Relaxed structures from a DFT study of Al on Si's site next to interstitial F in SiC (P63mc)

They can include metastable forms and reference structures, such as a clean host or a free molecule. Learned potentials proposed many of the starting structures, and made any amorphous part.

A periodic cell (AlC80FSi79, charge -2), relaxed in r2SCAN:
161
Lattice="-6.1558 10.6621 0 7.6947 -2.6655 -10.0771 -12.3115 -5.3311 0" pbc="T T T"
Si 0.002 -5.334 -10.066
Si -7.695 -2.666 -10.073
Si -4.622 -2.669 -10.074
Si -1.539 -2.672 -10.072
Si 1.536 -2.666 -10.073
Si -9.233 -0.008 -10.063
Si -6.164 0.002 -10.07
Si -3.082 -0.001 -10.071
Si 0 -0.001 -10.073
Si 3.079 0.001 -10.075
Si 6.153 -0.003 -10.075
Si -4.616 2.673 -10.071
Si -1.535 2.665 -10.073
Si 1.546 2.666 -10.072
Si -3.076 5.334 -10.075
Si 0.006 5.331 -10.074
C -10.929 2.666 -8.283
C -7.541 2.668 -8.278
C -6.165 -5.324 -8.192
C -3.08 -5.247 -8.248
C -7.688 -2.675 -8.186
C -4.626 -2.656 -8.187
C -1.535 -2.653 -8.184
C 1.528 -2.66 -8.186
C 4.576 -2.665 -8.19
C -9.236 -0.082 -8.217
C -6.153 -0.009 -8.186
C -3.078 -0.001 -8.183
C -0.002 0 -8.185
C 3.074 0 -8.188
C -4.577 2.668 -8.184
C -1.528 2.661 -8.186
C 1.534 2.652 -8.186
C -6.146 5.344 -8.184
C -3.076 5.333 -8.187
C -0.006 5.318 -8.189
Si -4.602 -6.25 -7.564
Si -6.16 -3.565 -7.56
Si -0.004 -3.558 -7.557
Si -3.083 -3.541 -7.575
Si -7.713 -0.889 -7.565
Si -4.627 -0.889 -7.559
Si -1.539 -0.888 -7.558
Si 1.537 -0.887 -7.558
Si 4.619 -0.887 -7.561
Al -9.236 1.796 -7.557
Si -6.136 1.782 -7.582
Si -3.065 1.779 -7.558
Si 0.006 1.774 -7.558
Si 3.079 1.778 -7.561
Si -7.714 4.415 -7.562
Si -4.619 4.446 -7.558
Si -1.535 4.441 -7.561
Si 1.555 4.441 -7.564
Si -3.093 7.112 -7.56
Si -0.023 7.112 -7.585
F -9.236 3.531 -6.951
C -7.708 -6.217 -5.661
C -9.236 -3.554 -5.664
C -6.164 -3.551 -5.66
C -3.081 -3.549 -5.669
C -10.774 -0.899 -5.659
C -7.698 -0.893 -5.66
C -4.621 -0.89 -5.664
C -1.542 -0.888 -5.663
C 1.535 -0.885 -5.663
C -12.32 1.775 -5.671
C -6.15 1.776 -5.667
C -3.076 1.776 -5.663
C -0.002 1.774 -5.663
C -4.605 4.446 -5.658
C -1.536 4.442 -5.667
C -6.151 7.117 -5.659
C -3.082 7.11 -5.663
C -10.833 4.47 -5.619
C -7.638 4.472 -5.617
C -9.237 1.713 -5.519
Si -6.177 -5.322 -5.018
Si -7.695 -2.659 -5.044
Si -4.62 -2.669 -5.044
Si -1.543 -2.669 -5.043
Si -12.305 0.004 -5.049
Si -9.235 -0.015 -5
Si -6.163 0.004 -5.048
Si -3.084 -0.002 -5.045
Si -0.004 -0.001 -5.039
Si 3.073 0.002 -5.038
Si -10.767 2.652 -5.02
Si -7.703 2.653 -5.02
Si -4.621 2.665 -5.044
Si -1.539 2.668 -5.046
Si 1.538 2.666 -5.039
Si -9.235 5.329 -5.037
Si -6.135 5.342 -5.017
Si -3.071 5.332 -5.043
Si -4.617 8 -5.04
Si -1.535 7.997 -5.044
C -9.235 -5.33 -3.151
C -7.695 -2.665 -3.156
C -4.619 -2.667 -3.151
C -12.31 0.001 -3.154
C -6.159 0 -3.152
C -3.085 -0.003 -3.159
C -0.005 -0.002 -3.154
C -13.851 2.666 -3.152
C -4.616 2.667 -3.151
C -1.541 2.669 -3.163
C -3.072 5.332 -3.154
C -7.697 7.994 -3.154
C -4.616 7.996 -3.156
C -10.774 -2.67 -3.149
C -9.235 -0.027 -3.11
C -10.786 2.666 -3.121
C -7.683 2.667 -3.122
C -12.322 5.335 -3.133
C -9.233 5.332 -3.14
C -6.142 5.337 -3.131
Si -10.776 -4.445 -2.51
Si -7.692 -4.435 -2.517
Si -12.314 -1.776 -2.525
Si -9.231 -1.788 -2.504
Si -6.158 -1.777 -2.52
Si -3.078 -1.779 -2.52
Si -13.846 0.89 -2.52
Si -10.77 0.884 -2.509
Si -7.699 0.884 -2.51
Si -4.622 0.889 -2.522
Si -1.548 0.893 -2.532
Si -15.39 3.552 -2.518
Si -12.316 3.557 -2.506
Si -9.234 3.55 -2.513
Si -6.152 3.556 -2.508
Si -3.077 3.555 -2.522
Si -10.774 6.218 -2.515
Si -7.691 6.217 -2.515
Si -4.609 6.22 -2.513
Si -6.156 8.88 -2.52
C -1.559 0.899 -0.66
C -10.775 -4.445 -0.625
C -12.32 -1.773 -0.64
C -9.226 -1.781 -0.623
C -6.153 -1.774 -0.625
C -13.85 0.889 -0.626
C -10.775 0.885 -0.613
C -7.695 0.888 -0.616
C -4.623 0.89 -0.627
C -15.389 3.547 -0.636
C -12.316 3.557 -0.612
C -9.234 3.553 -0.616
C -6.153 3.554 -0.616
C -3.08 3.555 -0.629
C -13.834 6.234 -0.647
C -10.766 6.221 -0.621
C -7.691 6.217 -0.621
C -4.611 6.213 -0.633
C -9.232 8.886 -0.625
C -6.156 8.875 -0.639
Si -10.775 -2.656 -0.01
Si -3.081 0.006 -0.001
Si -0.03 -0.003 -0.008
Si -15.364 5.329 -0.004
